First-principles data

1. O₈Si₃Zr (#10): MACE-MPA-0+D3(BJ) (machine-learned potential) average volume per atom 9 A^3/atom
2. K4Sb2O5 (Amm2), -1.2% uniaxial strain along [001]: PET-OMat-S (machine-learned potential) average volume per atom 22 A^3/atom